Task: estimate the DD-PBE0 on HSE06 geometries result for the point defect Pt(C) in C (space group Fd-3m) (charge +1, spin 1/2, about C3v symmetry, nucleus: C with 4 C at 1.52 to 1.55 Å, 2.26 Å from the atom with the most spin, mean of 3 alike).
Answer: A_iso(¹³C) 33.5 MHz, b(¹³C) (where A∥ = a + 2b) 3.75 MHz and net unpaired spin inside the atomic Voronoi polyhedron 0.031 electrons

Q: What does hybrid DFT (HSE06) give for the point defect Pd(Si) in 4H-SiC (4H polytype, charge +1, spin 1/2, on the hexagonal site of Si, about C3v symmetry, nucleus: C with 4 Si at 1.88 to 1.89 Å, 2.95 Å from the atom with the most spin, mean of 3 alike)?
A: The A_iso(¹³C) is 10.0 MHz, the b(¹³C) (where A∥ = a + 2b) is 2.61 MHz, the net unpaired spin inside the atomic Voronoi polyhedron is 0.024 electrons, the atomic s spin population ρs (PAW sphere) is 0.002 electrons and the spin-up minus spin-down p occupation in the atom's PAW sphere is 0.013 electrons.